Simulation summary

crystal	space group	case	method	remark	surface energy [J/m^2]	experiment
CaSiGe	R3m	(11-20) surface, 11.7 Å film	DFT-r2SCAN	-	1.02	-
CaAl2Ge2	P-3m1	(11-20) surface, 8.4 Å film	PET-MAD-S 1.6 (machine-learned potential)	-	1.00	-
intermetallic LiNiCdIn	F-43m, #216	(110) surface plane, 6.8-Å-thick slab	DFT-PBEsol	doubtful: it includes the strain energy of another functional's geometry	1.02	-
HfTiN	Cmmm	(100) surface, 7.0 Å film	revPBE	doubtful: it includes the strain energy of another functional's geometry	2.09	-
BeZnSe₂ (beryllium zinc selenide)	I-42d, #122	(110) surface plane, 9.7-Å-thick slab	DFT-PBE	-	0.38	-
TiMoN₂ (titanium molybdenum nitride)	P6₃/mmc, #194	(11-20) surface plane, 5.7-Å-thick slab	DFT-r2SCAN	doubtful: it includes the strain energy of another functional's geometry	2.34	-
GaAlSb2	R3m	(11-20) surface, 4.4 Å film	DFT-PBE	-	0.41	-
intermetallic LaTiAl₄	P6/mmm, #191	(11-20) surface plane, 6.7-Å-thick slab	DFT-PBE	doubtful: it includes the strain energy of another functional's geometry	1.11	-
intermetallic AgCuIn₄	I422, #97	(100) surface plane, 10.1-Å-thick slab	revPBE	doubtful: it includes the strain energy of another functional's geometry	0.50	-
corundum divanadium trioxide	-	(0001) surface plane, 4.7-Å-thick slab	DFT-PBEsol	-	1.88	-
TiO₂ (titanium(IV) oxide)	Pnma, #62	(010) surface plane, 3.8-Å-thick slab	DFT-PBE	-	0.30	TiO2 (rutile, P42/mnm): mean surface energy = 2.2 J/m² (anhydrous surface)
ZnSiN2	R-3m	(11-20) surface, 5.6 Å film	DFT-PBEsol	-	1.73	-
LuCoMnSi₂ (lutetium cobalt manganese silicide)	I-4m2, #119	(100) surface plane, 7.7-Å-thick slab	PET-OMat-S (machine-learned potential)	-	1.95	-
Na₅Cl₃Br₂	C2/m, #12	(100) surface plane, 9.1-Å-thick slab	PET-MAD-S 1.6 (machine-learned potential)	-	0.25	-
InAlN₂ (indium aluminum nitride)	P3m1, #156	(11-20) surface plane, 5.0-Å-thick slab	PET-MAD-S 1.6 (machine-learned potential)	-	1.71	-
TiGeSi	C2/c, #15	(001) surface plane, 8.6-Å-thick slab	DFT-PBEsol	-	1.94	-
anatase-type ZrO2	I41/amd	(001) surface, 8.1 Å film	rigid-ion Morse (force field)	-	1.69	ZrO2 (phase not stated): mean surface energy = 0.6 J/m²
intermetallic LaIn₃	Pm-3m, #221	(111) surface plane, 8.3-Å-thick slab	vdW-DF-C09	doubtful: it includes the strain energy of another functional's geometry	1.00	-
body-centered cubic molybdenum	-	(111) surface plane, 6.3-Å-thick slab	DFT-PBEsol	-	3.48	Mo (Im-3m): mean surface energy = 1.96 J/m² (solid-vapor, at the melting point)
intermetallic Ta₂WMo₂	Cm, #8	(010) surface plane, 9.1-Å-thick slab	PET-OMat-S (machine-learned potential)	-	2.74	-
KNi₂S₂ (potassium nickel sulfide)	I4/mmm, #139	(101) surface plane, 11.0-Å-thick slab	PET-OMat-S (machine-learned potential)	-	0.23	-
Pb₅S₃SeTe	R3m, #160	(11-20) surface plane, 6.4-Å-thick slab	MACE-MPA-0 (machine-learned potential)	-	0.37	-
MgO	Fm-3m	(001) surface, 6.3 Å film	DFT-PBE	doubtful: it includes the strain energy of another functional's geometry	0.84	surface energy = 1.2 J/m² ((001) face, extrapolated to 0 K, cleavage or contact angle)
dhcp gold	-	(0001) surface plane, 4.8-Å-thick slab	MACE-MPA-0 (machine-learned potential)	-	0.68	Au (Fm-3m): mean surface energy = 1.39 J/m² (at melting point)